DFT results

Within r2SCAN, the 11 non-hydroxyl O atoms (those within 4 Å of the defect) at interstitial H (charge -1; as a hydroxyl; nearest metals In at 2.5 Å, In at 2.5 Å, In at 2.7 Å, Zn at 2.8 Å and Zn at 2.8 Å) in a-InGaZnO<sub>4</sub> cooled at a rate of 3 × 10¹² K/s (remark: not checked against measurements; a learned potential made the glass; it may ionize in a larger cell; metals trap two of the electrons, and in HSE06 such forms are almost never as stable as charge +1; includes a lasting rearrangement of the glass; without the cell's charged background, about 0.2 eV higher per unit of positive charge) is found to have an average initial-state O 1s core-level binding energy shift relative to the same atoms in the defect-free structure of 0.03 eV.